At the r2SCAN level, the (001) surface of GaAlP2 (P21/m) (12.9 Å film) shows a surface energy per unit area of 0.41 J/m2.